Computed values

| Compound | System | Theory | Remark | Reactive adsorption energy from the gas (negative if exothermic) [eV] |
|---|---|---|---|---|
| ClF3 adsorbed on β-Si3N4(0001) with 6.0 OH and 6.0 NH per nm² | coverage 0.67 per nm², reacted: split into F2Cl (unbound) and F (unbound), 1 Cl-F bond opened | rev-vdW-DF2//r2SCAN+rVV10 | not checked against measurements; the surface is metastable, as it has a lower form; other products may be lower | -1.50 |
| OH adsorbed on amorphous Ta2O5 with 4.7 OH per nm² | coverage 0.79 per nm², reacted: OH2 (with H from the surface, unbound) | ωB97M-V//r2SCAN+rVV10 | not checked against measurements; one small patch, and a learned potential made the glass; the surface is metastable, as it has a lower form; other products may be lower | -0.96 |
| Si₂Cl₆ adsorbate on the (110) face of fluorinated rutile SnO₂, 4.7 terminal F/nm² and 4.7 bridging F/nm² | coverage 0.78 per nm², reacted: split into SiCl4 (unbound) and SiF2Cl2 (with F2 from the surface, unbound), 1 Si-Si and 1 Si-Cl bonds opened and 1 Si-Cl bond formed | r2SCAN+rVV10 | not checked against measurements; electrons probably enter the slab's conduction band, so it's sensitive to the cell and method; depends on the slab's thickness; other products may be lower | -2.26 |
| WCl₅ on an otherwise clean Ti(0001) surface | coverage 0.84 per nm², reacted: split into WCl4 (on Ti) and Cl (on Ti), 1 W-Cl bond opened | vdW-DF2 | the same calculation in r2SCAN+rVV10 missed its lab check; other products may be lower | -8.24 |
| C₂H₄ on the 2×1 reconstructed Si(100) surface terminated by one F per dimer atom | coverage 0.85 per nm², reacted: 2 of its C on 1 Si, inserted into a surface bond, and in the surface 1 Si-Si bond opened | rev-vdW-DF2//r2SCAN+rVV10 | not checked against measurements; other products may be lower | -1.65 |
| SiMe3Cl adsorbed on GaN(0001), with H on three in four of the top Ga atoms | coverage 0.95 per nm², reacted: split into SiC3H9 (on H) and Cl (on Ga), 1 Si-Cl bond opened | rev-vdW-DF2//r2SCAN+rVV10 | not checked against measurements; the slab has an unscreened polarization field; other products may be lower | -1.06 |
| F2 adsorbed on bare bixbyite In2O3(111) | coverage 0.56 per nm², reacted: split into 2 × F (on In), 1 F-F bond opened | RPBE-D3//r2SCAN+rVV10 | not checked against measurements; other products may be lower | -3.38 |
| SiI₄ on a distorted clean cubic TaN(100) surface | coverage 0.65 per nm², reacted: split into SiI2 (on Ta) and 2 × I (on Ta), 2 I-Si bonds opened | r2SCAN+rVV10 | this method missed its lab check; the thin slab distorts; the surface is metastable, as it has a lower form; other products may be lower | -5.56 |